First-principles data

BaMg16Zn15Te32 (space group #5) by HSEsol -> calculated bandgap energy 2.5 eV
ZnSnSbP (space group #9) by HSE06 hybrid DFT -> calculated bandgap energy 0.9 eV
HfPtGe (space group #62) by r2SCAN meta-GGA -> net spin moment 0.0 Bohr magnetons per atom
Ba2CuAgAs2 (space group Pmma) by r2SCAN+rVV10 -> volume per atom 26 Å³ per atom
GdZr6MoO16 (space group #5) by r2SCAN meta-GGA -> formation energy -3.5 eV/atom
SiTeS (space group #9) by r2SCAN+rVV10 -> shear modulus G 16 GPa, Young modulus 40 GPa
Hf3Si2N6 (space group #166) by r2SCAN meta-GGA -> calculated density 9.04 g/cm³, formation energy with respect to competing phases 169 meV/atom, atomization energy per atom 6.67 eV/atom, electronic density of states at the Fermi level N(EF) 0.17 per eV per atom
BaMn(SO4)2 (space group #150) by r2SCAN+U -> volume per atom 14 Å³ per atom
Mg5IrPt5Zn (space group #44) by r2SCAN meta-GGA -> formation energy -0.8 eV/atom
Zr2Co3Ga(10-12) (space group #194) by RPBE -> DFT-RPBE adsorption energy E_ads of N -1.14 eV
SrFeO3 (space group #160) by r2SCAN+U -> formation energy -2.2 eV/atom
NaTi3N4 (space group #166) by r2SCAN meta-GGA -> formation energy -1.6 eV/atom